Simulation summary

At the DFT (LDA) level, the (010) surface of Ta3CN2 (Amm2) (13.7 Å film) shows a density of states N(E) averaged over approximately E_F ± 0.2 eV of 0.380 states/eV per atom. According to DFT-PBE, a (10-10)-oriented surface of MgAg intermetallic (R-3m) (film 4.3 angstroms in thickness) has a work function φ of 3.8 eV. At the DFT-PBE level, substitutional Zr on the Ta site in silver tantalum sulfide AgTaS3 (Cmcm) (1 in every 6 substituted) (remark: doubtful) shows a density of states N(E) averaged over approximately E_F ± 0.4 eV of 0.147 states/eV per atom. According to DFT-PBE, substitutional Al on the Cd site in PbCdSeTe (R3m) (25% Al substitution) (remark: doubtful: the moment doesn't fit the electron count, so bands are partly filled on this k-mesh) has a calculated HOMO-LUMO energy gap ΔE_HL of 0.000 eV. At the DFT-r2SCAN level, AgLa3GeS7 (P63) shows a calculated band gap of 2.3 eV. Measurements on it find a band gap of 2.5 eV (hexagonal). According to PET-OMAD-S (machine-learned potential), the (11-20) surface of TiAl (P-6m2) (7.1 Å film) has an E_surf of 1.7 J m-2. At the DFT-r2SCAN level, a C49 titanium disilicide(100) slab (film 5.3 angstroms in thickness) shows a work function φ of 4.5 eV. In the lab, TiSi2 (Fddd) shows a work function of 3.95 eV. At the DFT-PBEsol level, Y2CaTe2Se2 (P2/m) shows a D_calc of 4.908 g cm⁻³, a mean nearest-neighbour (NN) spacing of 2.884 angstrom, a lattice parameter a of 7.121 angstrom, a cell parameter along the b axis of 4.240 angstrom, a c of 7.247 angstrom and a conventional unit cell angle β of 102.7 degrees. At the HSE06@PBE level, substitutional Sn on the Ga site in a sheet of GaTeCl (1 in every 12 substituted) shows an electron affinity of 5.0 eV. At the DFT-PBEsol level, a (100)-oriented surface of Ag2CuSn intermetallic (Pmn21) (film 6.9 angstroms in thickness) shows a mean nearest-neighbour (NN) spacing of 2.789 angstrom, a separation of the film's two opposite outermost atomic planes of 4.941 angstrom and a shortest nearest-neighbor distance of 2.734 angstrom. At the DFT-PBE level, ZnTe (F-43m) shows a lattice parameter a of 6.163 angstrom. In the lab, it shows a = 6.104 Å (sphalerite). At the DFT-PBE level, substitutional Ag on the Zn site in rutile zinc fluoride (biaxial ε_∥ = +1.6% on (001), 25% Ag) shows a net μ_spin per cell of 1 μB and a largest local magnetic moment (spin contribution) of 0.529 μB. According to DFT (LDA), a (11-20)-oriented surface of CrP (chromium phosphide) (P63/mmc) (film 6.0 angstroms in thickness) (remark: doubtful) has a work function φ of 4.9 eV. At the DFT-PBEsol level, AgNiIn4 intermetallic (I422) shows a calculated band gap of 0.0 eV. At the DFT-PBEsol level, a TiGeSi(010) slab (Fdd2) (film 10.8 angstroms in thickness) shows an E_surf of 1.9 J m-2. At the DFT-r2SCAN level, a (10-10)-oriented surface of ScHf5 intermetallic (P-62m) (film 14.3 angstroms in thickness) shows a work function φ of 3.3 eV.